DFT results

DFT (PBEsol) gives the band of the bend of OH bonded to Si (the highest in wavenumber of 3 such; one mode per cell) at the reacting site after the step O-H* + RuCpEt(CO)2 → O-Ru(C5H5)(CO)2* + C2H6 on α-cristobalite SiO2(101) surface with 4.9 single silanol groups per nm² (computational cell 1.6 nm² in area) (remark: not checked against measurements; the product may have lower forms) a surface-normal component of the infrared intensity per cell of 51 km/mol.